At the PBEsol level, rhombohedral K2Cd3Ga3 (space group R3m) shows a formation energy of 0.13 eV per atom.

According to PBEsol, hexagonal TlBiS2 (space group P6_3/mmc) has an elastic constant C33 of 69.20 GPa, an elastic constant C44 of 25.00 GPa, a Poisson's ratio (Hill average) of 0.300, a longitudinal speed of sound in a polycrystal of 3.167 km/s, a transverse speed of sound in a polycrystal of 1.692 km/s and an elastic Debye temperature of 189.7 K.

According to AM05, orthorhombic SnSiO4 (space group Cmmm) (remark: doubtful: it includes the strain energy of another functional's geometry) has a formation energy of -2.03 eV per atom.

According to GFN1-xTB (tight binding), trigonal InAl2P3 (space group P3m1) (-1.2% biaxial strain parallel to (0001)) has an energy relative to the unstrained cell of 2.910 meV/atom and a mean in-plane stress, positive in tension of -1.704 GPa.